{"compound": "Nb2CN", "space_group": "Imm2, no. 44", "method": "DFT-PBE", "electronic density of states near the Fermi level (within about 0.2 eV) [states/eV per atom]": 0.519, "average band velocity magnitude at E_F [10⁵ m/s]": 3.389}